First-principles data

- Cu3Ge in I4/mmm: vdW-DF-cx density of states within about 0.2 eV of the Fermi level 0.266 states/eV per atom, mean Fermi velocity 8.424 10⁵ m/s
- RuPt₂NiAl₄ in #65: MS2 density of states within about 0.2 eV of the Fermi level 0.325 states/eV per atom
- CaAu₂Si₂ in #139: r2SCAN density of states within about 0.2 eV of the Fermi level 0.261 states/eV per atom
- Sc₄Pt₃Zn in #123: PBEsol density of states within about 0.2 eV of the Fermi level 0.576 states/eV per atom
- In4NAsSb2 in P3m1: HSE06 density of states within about 0.2 eV of the Fermi level 0.138 states/eV per atom
- Sc₃Ru₂Ga in #123, +2% biaxial strain in the (001) plane: r2SCAN+D3(BJ)-ATM density of states within about 0.2 eV of the Fermi level 0.457 states/eV per atom, energy relative to the unstrained cell 8.860 meV/atom, mean in-plane stress, positive in tension 4.022 GPa
- Rh₂AgGe in #225: PBEsol density of states within about 0.2 eV of the Fermi level 0.423 states/eV per atom, mean Fermi velocity 4.828 10⁵ m/s, shear modulus (Hill average) 24.17 GPa, Young's modulus (Hill average) 69.80 GPa, elastic constant C11 262.1 GPa, elastic constant C12 179.7 GPa
- Ga₂AlNAs₂ in #164, on the lattice of In2AlNAs2: OFR2 density of states within about 0.2 eV of the Fermi level 0.414 states/eV per atom